DFT results

Calculations on bilayer MgCl2 with r²SCAN+rVV10 yield a work of separation of 0.170 J/m^2, a ks of 9.55 GPa/nm and a vertical separation Δz from the lower layer's top atom to the upper layer's bottom atom of 3.12 Å. Calculations on cubic SrF2(110) on top of orthorhombic FeSe2(101) with r²SCAN+rVV10 yield a work of separation of 0.266 J/m^2, a shortest interfacial contact distance of 3.25 Å and an interface dipole of -0.0802 eV. With r²SCAN+rVV10, we obtain for monoclinic ZrSe3(101) on top of orthorhombic BaNb2O6(021) a work of separation of 0.479 J/m^2, a shortest interfacial contact distance of 2.12 Å and an interface dipole of 1.77 eV. With r²SCAN+rVV10, we obtain for orthorhombic NiGe(001) on top of rhombohedral Ga2O3(01-12) (remark: this method failed a lab check: work of separation) a work of separation of 1.43 J/m^2. Calculations on trigonal TiSe2(0001) on top of cubic ScPt3(111) with r²SCAN+rVV10 yield a work of separation of 1.48 J/m^2, a shortest interfacial contact distance of 2.50 Å and a work function difference (TiSe2 minus ScPt3) of 0.703 eV. Calculations on hexagonal AlN(10-10) on top of marcasite-type OsSb2(010) with r²SCAN+rVV10 yield a work of separation of 1.18 J/m^2, a shortest interfacial contact distance of 2.10 Å and an interface dipole of -0.384 eV. With r²SCAN+rVV10, we obtain for Pm-3m ErMg(110) on Fm-3m Cu(110), fit 4 a work of separation of 2.84 J/m^2, a shortest interfacial contact distance of 2.51 Å and a work function difference (ErMg minus Cu) of -0.752 eV. With r²SCAN+rVV10, we obtain for P-3m1 Ag2F(01-11) on C2/m SrBi2O4(100) (remark: this method failed a lab check: work of separation) a work of separation of 0.571 J/m^2. With r²SCAN+rVV10, we obtain for rhombohedral RbSmO2(0001) on top of orthorhombic CaSc2O4(100) a work of separation of 1.03 J/m^2, a shortest interfacial contact distance of 2.29 Å and an interface dipole of -2.59 eV. Calculations on tetragonal BaWO4(001) on top of cubic GaP(110) with r²SCAN+rVV10 yield a work of separation of 0.487 J/m^2, a shortest interfacial contact distance of 1.98 Å and an interface dipole of -1.66 eV. With r²SCAN+rVV10, we obtain for cubic FeCo(110) on top of cubic CdF2(110) (remark: this method failed a lab check: work of separation) a work of separation of 1.66 J/m^2. Calculations on pyrite-type PdAs2(100) on top of cubic ZrN(100) with r²SCAN+rVV10 yield a work of separation of 1.83 J/m^2, a shortest interfacial contact distance of 2.63 Å and a work function difference (PdAs2 minus ZrN) of 3.05 eV.